Calculated properties

At the r2SCAN+rVV10 level, a 2-atom In cluster on the hydroxylated α-Al₂O₃(0001) surface (bridging OH density 15.3 nm⁻²) (most stable flat-lying geometry) shows a d_min(In-In) in the cluster of 3.02 angstrom, a shortest interatomic distance to O in the surface of 2.48 angstrom, a Bader charge transfer from the cluster to the support (positive when the cluster loses electrons) of 0.11 e, a cluster net spin magnetic moment from Hirshfeld analysis of 1.6 μB and a cluster adhesion energy referenced to the unrelaxed gas-phase cluster in its supported shape (positive means bound) of 1.21 eV.
At the r2SCAN+rVV10 level, 5-atom In cluster on the Mo(110) surface (most stable structure that is 3D or stands on the surface) shows a d_min(In-In) in the cluster of 2.89 angstrom, a shortest interatomic distance to Mo in the surface of 2.68 angstrom, a Bader charge transfer from the cluster to the support (positive when the cluster loses electrons) of -0.08 e, a cluster net spin magnetic moment from Hirshfeld analysis of 0.0 μB and a cluster adhesion energy referenced to the unrelaxed gas-phase cluster in its supported shape (positive means bound) of 10.09 eV.